Computed values

trigonal ZrSSe in P3m1, trigonal, neutral S_Se (site 1 of 3), 36-atom cell by r2SCAN+D3(BJ) => average displacement of first-nearest-neighbor atoms away from the defect site -0.026 Å, displacement d_max of the most displaced host atom 0.028 Å
TiNbW2Al12 in I4/mmm, neutral Al vacancy (next to 8 Al, 1 Nb, 1 Ti and 2 W), 32-atom cell by DFT (PBEsol) => average displacement of first-nearest-neighbor atoms away from the defect site -0.056 Å, displacement d_max of the most displaced host atom 0.145 Å
tetragonal Al2CoRu in P4/mmm, tetragonal, neutral V_Ru, 32-atom cell by DFT (PBEsol) => average displacement of first-nearest-neighbor atoms away from the defect site -0.013 Å, displacement d_max of the most displaced host atom 0.023 Å
MgH4O2Cl2 in C2/m, neutral O vacancy, 36-atom cell by DFT (PBE) => average displacement of first-nearest-neighbor atoms away from the defect site -0.635 Å, displacement d_max of the most displaced host atom 0.656 Å
beta1-ZnNi, neutral V_Ni, 32-atom cell by DFT (PBE) => average displacement of first-nearest-neighbor atoms away from the defect site -0.018 Å, displacement d_max of the most displaced host atom 0.056 Å
monoclinic Ta3ZrC4 in P21/m, monoclinic, neutral V_C (next to 3 Ta and 3 Zr), 32-atom cell by DFT (PBE) => average displacement of first-nearest-neighbor atoms away from the defect site 0.073 Å, displacement d_max of the most displaced host atom 0.090 Å
2H-MoS2 in P63/mmc, hexagonal, neutral V_Mo, 24-atom cell by rev-vdW-DF2 => average displacement of first-nearest-neighbor atoms away from the defect site -0.008 Å, displacement d_max of the most displaced host atom 0.033 Å
SrCaSTe in R3m, neutral S-on-Te antisite, 28-atom cell by DFT (PBE) => average displacement of first-nearest-neighbor atoms away from the defect site -0.165 Å, displacement d_max of the most displaced host atom 0.199 Å
tetragonal Bi2O2Se in I4/mmm, tetragonal, neutral V_Bi, 25-atom cell by DFT (PBEsol) => average displacement of first-nearest-neighbor atoms away from the defect site 0.150 Å, displacement d_max of the most displaced host atom 0.151 Å
trigonal ordered Sn0.5Ge0.5S1.5Se0.5 in P3m1, trigonal, neutral V_S (site 3 of 3), 24-atom cell by PBE+D3(BJ) => average displacement of first-nearest-neighbor atoms away from the defect site 0.095 Å, displacement d_max of the most displaced host atom 0.486 Å
trigonal WSTe in P3m1, trigonal, neutral V_W (site 1 of 4), 36-atom cell by PBE+D3(BJ) => average displacement of first-nearest-neighbor atoms away from the defect site -0.089 Å, displacement d_max of the most displaced host atom 0.111 Å
tetragonal TaSiAs in P4/nmm, tetragonal, neutral Ta_As, 24-atom cell by r2SCAN meta-GGA => average displacement of first-nearest-neighbor atoms away from the defect site -0.005 Å, displacement d_max of the most displaced host atom 0.092 Å
orthorhombic MnLi2SiO4 in Fmm2, orthorhombic, neutral Si_Mn, 32-atom cell by DFT (PBEsol) => average displacement of first-nearest-neighbor atoms away from the defect site -0.208 Å, displacement d_max of the most displaced host atom 0.354 Å
trigonal Al3AsSb2 in P3m1, trigonal, neutral Sb_As (site 2 of 2), 48-atom cell by DFT (PBE) => average displacement of first-nearest-neighbor atoms away from the defect site 0.127 Å, displacement d_max of the most displaced host atom 0.173 Å
monoclinic ZnCu7 in P2/m, monoclinic, neutral V_Cu (site 3 of 5), 32-atom cell by DFT (PBEsol) => average displacement of first-nearest-neighbor atoms away from the defect site -0.024 Å, displacement d_max of the most displaced host atom 0.039 Å
WO3 in Pm-3m, neutral O vacancy, 32-atom cell by r2SCAN meta-GGA => average displacement of first-nearest-neighbor atoms away from the defect site 0.101 Å, displacement d_max of the most displaced host atom 0.101 Å
trigonal Sn2GeSTe2 in P3m1, trigonal, neutral Te_Ge, 24-atom cell by DFT (PBE) => average displacement of first-nearest-neighbor atoms away from the defect site 0.106 Å, displacement d_max of the most displaced host atom 0.507 Å
rhombohedral ordered In0.5GaAl0.5O3 in R3, rhombohedral, neutral Al_In, 40-atom cell by DFT (PBEsol) => average displacement of first-nearest-neighbor atoms away from the defect site -0.167 Å, displacement d_max of the most displaced host atom 0.219 Å
tetragonal GaAs in I-4m2, tetragonal, neutral V_As, under +1% of biaxial strain in the (001) plane, 32-atom cell by DFT (PBE) => average displacement of first-nearest-neighbor atoms away from the defect site -0.071 Å, displacement d_max of the most displaced host atom 0.519 Å
hexagonal ordered Ta0.75Nb0.25C in P-6m2, hexagonal, neutral V_Ta (site 2 of 2), 32-atom cell by r2SCAN meta-GGA => average displacement of first-nearest-neighbor atoms away from the defect site 0.057 Å, displacement d_max of the most displaced host atom 0.112 Å
Ag5HgSbO6 in P-31c, neutral Ag vacancy (3-fold site), 26-atom cell by r2SCAN meta-GGA => average displacement of first-nearest-neighbor atoms away from the defect site -0.003 Å, displacement d_max of the most displaced host atom 0.316 Å
cubic GaRhLi2 in F-43m, cubic, neutral V_Li (next to 4 Ga and 4 Li), 32-atom cell by DFT (PBEsol) => average displacement of first-nearest-neighbor atoms away from the defect site -0.136 Å, displacement d_max of the most displaced host atom 0.179 Å
orthorhombic ZrHf2Y in Pmm2, orthorhombic, neutral Hf_Zr, 32-atom cell by r2SCAN meta-GGA => average displacement of first-nearest-neighbor atoms away from the defect site -0.010 Å, displacement d_max of the most displaced host atom 0.017 Å
tetragonal ordered Ge0.5Si2.5N4 in I-4, tetragonal, neutral V_N (next to 1 Ge and 2 Si), 28-atom cell by DFT (PBE) => average displacement of first-nearest-neighbor atoms away from the defect site -0.085 Å, displacement d_max of the most displaced host atom 0.345 Å